Computed values

[LDA on r2SCAN+rVV10 geometries] a free-standing (001) film of 6 cation layers cut from monoclinic (P21/c) ZrO2, 2×1 cell, bare, doped with 2 In for Zr and 1 O vacancy per 54 Å² cell, dopants in the second cation layer (remark: not checked against measurements): solution energy (taking up bixbyite In2O3 and giving off monoclinic ZrO2) = 0.721 eV per In, change on doping in the vacuum-level step (face near the dopants minus far face) = -1.04 eV
[r2SCAN on r2SCAN+rVV10 geometries] (100)-oriented freestanding β-Ga₂O₃ (C2/m) film 6 cation layers thick, indexed on a 12.2 × 3.0 × 5.8 Å cell, 2×1 cell, bare, doped with 1 In for Ga per 35 Å² cell, dopants in the outermost cation layer (remark: not checked against measurements): solution energy (taking up bixbyite In2O3 and giving off β-Ga2O3) = -0.045 eV per In, change on doping in the vacuum-level step (face near the dopants minus far face) = -0.27 eV
[r2SCAN on r2SCAN+rVV10 geometries] freestanding HfO₂ membrane with (001) faces and 6 cation layers, derived from the monoclinic P21/c polymorph, 2×1 cell, bare, doped with 2 In for Hf and 1 O vacancy per 53 Å² cell, dopants in the outermost cation layer (remark: not checked against measurements): solution energy (taking up bixbyite In2O3 and giving off monoclinic HfO2) = 0.033 eV per In, change on doping in the vacuum-level step (face near the dopants minus far face) = -0.08 eV